{"formula": "N-doped 3C-SiC (F-43m, 4.5×10²⁰ cm⁻³, 0.926% of Si sites substituted)", "case": "neutral dopant in a 3m configuration, repeated periodically, cell clamped at the dopant-free r2SCAN lattice, SO coupling ignored", "xc": "TASK on r2SCAN geometries", "remark": "not checked against measurements", "shift of the valence band maximum on doping, referenced to the host atomic cores [eV]": 0.005, "spectral weight retained by the valence band edge [%]": 86, "projection of the VBM state onto N [%]": 0.9, "exchange splitting of the valence band maximum (minority minus majority spin) [eV]": -0.069, "EC(doped) − EC(undoped) with the host cores aligned [eV]": 0.033, "conduction-band-edge spectral weight after doping [%]": 94}
{"formula": "Ge-substituted GaN (P63mc, Ga-site dopant fraction 2.08%, dopant density 9.2×10²⁰ cm⁻³)", "case": "neutral dopants in a periodic supercell, undoped r2SCAN lattice parameters, without SOC", "xc": "LAK on r2SCAN geometries", "remark": "not checked against measurements", "shift of the valence band maximum on doping, referenced to the host atomic cores [eV]": -0.037, "spectral weight retained by the valence band edge [%]": 98, "projection of the VBM state onto Ge [%]": 0.1, "EC(doped) − EC(undoped) with the host cores aligned [eV]": -0.085, "conduction-band-edge spectral weight after doping [%]": 99, "fraction of the conduction band edge state on germanium [%]": 1.7}